We ran rev-vdW-DF2 on adsorbed CH3C(CH3)NCHCH on Si-terminated NiSi2(111) and found that its net adsorbate charge (Bader partitioning of the electron density) is -1.84 e, its work-function difference between the surface with and without the adsorbate, one adsorbate per 1.15 nm² is -0.72 eV and its largest harmonic frequency of the adsorbed species is 3064 cm⁻¹.

When CCN* on Ru(0001) is calculated with rev-vdW-DF2, the net adsorbate charge (Bader partitioning of the electron density) is -0.68 e, the work-function difference between the surface with and without the adsorbate, one adsorbate per 1.02 nm² is 0.90 eV and the largest harmonic frequency of the adsorbed species is 2135 cm⁻¹.

When Ni(PF3)4 adsorbed on Ni/Si-terminated NiSi(111) precovered with 13.0 Si per nm² (1.54 nm² cell) is calculated with rev-vdW-DF2 (remark: the search may have missed a lower arrangement of the layer), the net adsorbate charge (Bader partitioning of the electron density) is -0.11 e, the work function shift upon adsorption is 0.03 eV and the largest harmonic frequency of the adsorbed species is 891 cm⁻¹.

When SiMe3(OMe) adsorbed on bare Si(100), with buckled dimers (p(2×2)) (coverage 0.85 per nm², intact) is calculated with r2SCAN+rVV10 (remark: at best metastable, as a reacted form is lower in r2SCAN+rVV10), the Bader net charge on the adsorbed molecule or its fragments is -0.10 e and the adsorbate-induced shift of the vacuum level is -1.29 eV.

We ran r2SCAN+rVV10 on Ti(OiPr)4 adsorbed on TiN(111), with a full layer of NH in the places of the next N (coverage 0.68 per nm², intact) (remark: an idealized termination) and found that its Bader net charge on the adsorbed molecule or its fragments is -0.02 e and its Δφ upon adsorption is -0.25 eV.

We ran rev-vdW-DF2 on N(CH3)2* on Rh(111) and found that its net adsorbate charge (Bader partitioning of the electron density) is -0.16 e, its work-function difference between the surface with and without the adsorbate, one adsorbate per 1.01 nm² is -0.87 eV and its largest harmonic frequency of the adsorbed species is 2964 cm⁻¹.

We ran r2SCAN+rVV10 on the TiCl4/TaC(100) adsorption system with a bare substrate (coverage 0.78 per nm², intact) and found that its Bader net charge on the adsorbed molecule or its fragments is -0.90 e and its Δφ upon adsorption is 0.57 eV.

We ran r2SCAN+rVV10 on trifluoroacetylacetone (enol) adsorbed on α-quartz SiO2(0001) with 9.7 geminal silanols per nm² (coverage 0.70 per nm², intact) and found that its Bader net charge on the adsorbed molecule or its fragments is 0.02 e and its adsorbate-induced shift of the vacuum level is -0.50 eV.

We ran rev-vdW-DF2 on IrH(PF3)2 on the Si-terminated IrSi(011) surface (axes b < a < c) and found that its net adsorbate charge (Bader partitioning of the electron density) is -0.79 e, its work-function difference between the surface with and without the adsorbate, one adsorbate per 1.57 nm² is 0.17 eV and its largest harmonic frequency of the adsorbed species is 1504 cm⁻¹.

When SiHI2 adsorbed on Mo(111) is calculated with rev-vdW-DF2 (remark: some starts fell apart, so it may be short-lived), the net adsorbate charge (Bader partitioning of the electron density) is -0.59 e, the work-function difference between the surface with and without the adsorbate, one adsorbate per 1.2 nm² is -0.01 eV and the largest harmonic frequency of the adsorbed species is 1538 cm⁻¹.

We ran rev-vdW-DF2 on Ir(Me-amd)(CO) adsorbed on Ir(111) (Me-amd: N,N'-dimethylacetamidinate) and found that its net adsorbate charge (Bader partitioning of the electron density) is -0.29 e, its work-function difference between the surface with and without the adsorbate, one adsorbate per 1.03 nm² is -1.54 eV and its largest harmonic frequency of the adsorbed species is 3058 cm⁻¹.

When CHOH adsorbed on Si-terminated ZrSi2(021) (axes c < a < b) is calculated with rev-vdW-DF2, the net adsorbate charge (Bader partitioning of the electron density) is -0.99 e, the work-function difference between the surface with and without the adsorbate, one adsorbate per 0.92 nm² is -0.21 eV and the largest harmonic frequency of the adsorbed species is 3290 cm⁻¹.

When iPrOH adsorbed on bare C54-TiSi2(001) (coverage 0.64 per nm², intact) is calculated with r2SCAN+rVV10 (remark: the thin slab distorts; the surface is metastable, as it has a lower form), the Bader net charge on the adsorbed molecule or its fragments is -0.01 e and the Δφ upon adsorption is -0.66 eV.

When OH adsorbed on hydroxylated bixbyite Y2O3(111), with 3.1 bridging OH per nm² (coverage 0.52 per nm², intact) is calculated with r2SCAN+rVV10 (remark: the gap nearly closes, so it's sensitive to the cell and method), the Bader net charge on the adsorbed molecule or its fragments is -0.81 e, the adsorbate-induced shift of the vacuum level is 0.05 eV and the unsigned net spin moment of the adsorbate by Hirshfeld population analysis is 0.00 Bohr magnetons.

When COS adsorbed on bare anatase TiO2(101) (coverage 0.86 per nm², intact) is calculated with r2SCAN+rVV10, the Bader net charge on the adsorbed molecule or its fragments is 0.01 e and the adsorbate-induced shift of the vacuum level is -0.43 eV.

When Al(N(CH3)2)(dmap) adsorbed on Al/Ni-terminated NiAl(110) (dmap: 1-dimethylamino-2-propoxide) is calculated with rev-vdW-DF2, the net adsorbate charge (Bader partitioning of the electron density) is 0.32 e, the work-function difference between the surface with and without the adsorbate, one adsorbate per 1.64 nm² is -1.72 eV and the largest harmonic frequency of the adsorbed species is 3060 cm⁻¹.

When Br2 on bare alpha-Al2O3(0001) (coverage 0.73 per nm², intact) is calculated with r2SCAN+rVV10, the Bader net charge on the adsorbed molecule or its fragments is -0.15 e and the adsorbate-induced shift of the vacuum level is 0.10 eV.

When the Ta(CH3)(NH3)Cl2 adsorbate on an ε-TaN(10-11) slab with N termination is calculated with rev-vdW-DF2 (remark: some starts fell apart, so it may be short-lived), the net adsorbate charge (Bader partitioning of the electron density) is 0.09 e, the work-function difference between the surface with and without the adsorbate, one adsorbate per 1.12 nm² is -0.78 eV and the largest harmonic frequency of the adsorbed species is 3441 cm⁻¹.

When cyclo[CCHCH2CHCHCH] adsorbed on Co(0001) is calculated with rev-vdW-DF2, the net adsorbate charge (Bader partitioning of the electron density) is -0.66 e, the work-function difference between the surface with and without the adsorbate, one adsorbate per 0.85 nm² is -0.91 eV and the largest harmonic frequency of the adsorbed species is 3031 cm⁻¹.

When AlH adsorbed on Al-terminated Al3Ti(110) is calculated with rev-vdW-DF2, the net adsorbate charge (Bader partitioning of the electron density) is -0.15 e, the work-function difference between the surface with and without the adsorbate, one adsorbate per 1.4 nm² is 0.07 eV and the largest harmonic frequency of the adsorbed species is 1835 cm⁻¹.

When COOH adsorbed on Ni-terminated δ-Ni2Si(100) (axes b < a < c) is calculated with rev-vdW-DF2, the net adsorbate charge (Bader partitioning of the electron density) is -0.45 e, the work-function difference between the surface with and without the adsorbate, one adsorbate per 1.05 nm² is -0.17 eV and the largest harmonic frequency of the adsorbed species is 3468 cm⁻¹.

When Mo(NH2)Br2* on the Mo/N-terminated β-Mo2N(001) surface is calculated with rev-vdW-DF2 (remark: some starts fell apart, so it may be short-lived), the net adsorbate charge (Bader partitioning of the electron density) is -0.75 e, the work-function difference between the surface with and without the adsorbate, one adsorbate per 1.08 nm² is 0.07 eV and the largest harmonic frequency of the adsorbed species is 3422 cm⁻¹.

When CH3NH/γ-TiAl(110) (Al-terminated) is calculated with rev-vdW-DF2, the net adsorbate charge (Bader partitioning of the electron density) is -0.91 e, the work-function difference between the surface with and without the adsorbate, one adsorbate per 1.37 nm² is -0.36 eV and the largest harmonic frequency of the adsorbed species is 3314 cm⁻¹.

We ran r2SCAN+rVV10 on O2 adsorbed on amorphous HfO2 with 6.7 OH per nm² (coverage 0.84 per nm², intact) (remark: one small patch, and a learned potential made the glass) and found that its Bader net charge on the adsorbed molecule or its fragments is -0.03 e, its adsorbate-induced shift of the vacuum level is -0.03 eV and its unsigned net spin moment of the adsorbate by Hirshfeld population analysis is 1.95 Bohr magnetons.

We ran rev-vdW-DF2 on an adsorbed O atom on the Si-terminated tetragonal MoSi2(112) surface precovered with 16.9 Si atoms/nm² (1.24 nm² cell) (remark: the surface itself rearranges; the layer rearranges into a lower form than its reference) and found that its net adsorbate charge (Bader partitioning of the electron density) is -1.62 e, its work function shift upon adsorption is 0.05 eV and its largest harmonic frequency of the adsorbed species is 677 cm⁻¹.

When the SiCl4/RuAl(110) adsorption system with a bare substrate (coverage 1.00 per nm², intact) is calculated with r2SCAN+rVV10 (remark: at best metastable, as a reacted form is lower in r2SCAN+rVV10), the Bader net charge on the adsorbed molecule or its fragments is -0.06 e and the Δφ upon adsorption is -0.70 eV.

When adsorbed SiBr3 on Si-terminated NbSi2(10-12) is calculated with rev-vdW-DF2 (remark: some starts fell apart, so it may be short-lived), the net adsorbate charge (Bader partitioning of the electron density) is -0.52 e, the work-function difference between the surface with and without the adsorbate, one adsorbate per 1.53 nm² is 0.22 eV and the largest harmonic frequency of the adsorbed species is 390 cm⁻¹.

We ran rev-vdW-DF2 on CH2C(O)O* on Ni(111) and found that its net adsorbate charge (Bader partitioning of the electron density) is -0.94 e, its work-function difference between the surface with and without the adsorbate, one adsorbate per 0.85 nm² is -0.06 eV and its largest harmonic frequency of the adsorbed species is 3085 cm⁻¹.

When SiH3SiH adsorbed on Si-terminated CoSi2(111) is calculated with rev-vdW-DF2, the net adsorbate charge (Bader partitioning of the electron density) is 0.15 e, the work-function difference between the surface with and without the adsorbate, one adsorbate per 1.12 nm² is -0.24 eV and the largest harmonic frequency of the adsorbed species is 2161 cm⁻¹.

We ran r2SCAN+rVV10 on fluorine adatom on germanium (111) whose top-layer atoms each carry one chlorine atom (coverage 0.80 per nm²) (remark: the gap nearly closes, so it's sensitive to the cell and method) and found that its Bader net charge on the adsorbed molecule or its fragments is -0.75 e, its adsorbate-induced shift of the vacuum level is 0.08 eV and its unsigned net spin moment of the adsorbate by Hirshfeld population analysis is 0.02 Bohr magnetons.

We ran rev-vdW-DF2 on CH2NH2* on Al-terminated θ-CuAl2(001) and found that its net adsorbate charge (Bader partitioning of the electron density) is -0.82 e, its work-function difference between the surface with and without the adsorbate, one adsorbate per 1.46 nm² is -0.43 eV and its largest harmonic frequency of the adsorbed species is 3356 cm⁻¹.

When CH4 on fluorinated m-ZrO2(-111), surface F density 18.0 × 10¹⁴ cm⁻² (coverage 0.75 per nm², intact) is calculated with r2SCAN+rVV10 (remark: the surface is metastable, as it has a lower form), the Bader net charge on the adsorbed molecule or its fragments is 0.02 e and the adsorbate-induced shift of the vacuum level is -0.12 eV.